In2HgCu2Se3S2 (No. 8) was studied in PBEsol, where its atomic volume equals 23.5 Å^3/atom.
MgK2I4 (No. 139) was studied in r2SCAN, where its mean clamped-ion dielectric constant equals 3.131, its zero-frequency electronic refractive index (directional average) equals 1.769 and its refractive index difference ne − no equals -0.026.
Within r2SCAN, SnZn2Te2Se2 (No. 3) (remark: without LO-TO splitting) is found to have a highest-frequency Γ mode without LO–TO splitting of 215 cm⁻¹.
Within PET-OMat-S (machine-learned potential), Al3Ga2PSb4 (No. 160) is found to have a ΔEf of -0.19 eV/atom.